C1 Ce1 Mo2 Si2 [P4/mmm], +1.5% biaxial strain in the (110) plane, other dimensions held
functional: DFT-r2SCAN
remark: doubtful
density of states within about 0.2 eV of the Fermi energy: 0.780 states/eV per atom